Simulation summary

- rutile stannic oxide (space group P4₂/mnm, No. 136), +1.5% strain applied along the [100] axis: r²SCAN energy difference ΔE with respect to the unstrained lattice 1.071 meV atom⁻¹, uniaxial stress (tension positive) 2.067 GPa
- Ge₂N₄Si (space group R3m, No. 160), (0001) in-plane biaxial strain of -1.5%: PET-OMat-S (machine-learned potential) energy difference ΔE with respect to the unstrained lattice 9.101 meV atom⁻¹, average in-plane normal stress (+ tensile, − compressive) -10.49 GPa
- AlGa₃Sb₄ (space group R3m, No. 160), strained +2.25% in shear between [0001] and [11̄00]: LDA energy difference ΔE with respect to the unstrained lattice 1.284 meV atom⁻¹, σ_shear 0.655 GPa
- MoSTe (space group P3̄m1, No. 164), (0001) in-plane biaxial strain of -3%: PET-OMAD-S+D3(BJ) (machine-learned potential) energy difference ΔE with respect to the unstrained lattice 25.20 meV atom⁻¹, average in-plane normal stress (+ tensile, − compressive) -7.133 GPa